{"formula": "diamond cubic Si", "sg": "Fd-3m", "case": "Zn on Si's site next to a vacancy of Si, charge -1, spin 1/2, about Cs symmetry, nucleus: Si with 3 Si at 2.36 to 2.40 Å and 1 Zn at 2.72 Å, 4.13 Å from the atom with the most spin, mean of 2 alike", "xc": "HSE06", "remark": "rough, as it's sensitive to the k-mesh; the isotropic part lacks core polarization", "smallest-magnitude principal value of the ²⁹Si hyperfine tensor [MHz]": -51.2, "intermediate-magnitude principal value of the ²⁹Si hyperfine tensor [MHz]": -52.1, "²⁹Si A-tensor eigenvalue of greatest magnitude [MHz]": -66.5}